{"formula": "reaction CHCHC(C)O* + O* → CCHC(C)O* + OH* on the Ru(10-15) surface", "xc": "optB88-vdW//rev-vdW-DF2", "remark": "not checked against measurements", "ΔrE for separately adsorbed species [eV]": 0.06}
{"formula": "dissociation of adsorbed SiO into adsorbed O and Si on Mo(110)", "xc": "optB88-vdW//rev-vdW-DF2", "remark": "not checked against measurements", "ΔrE for separately adsorbed species [eV]": -0.94}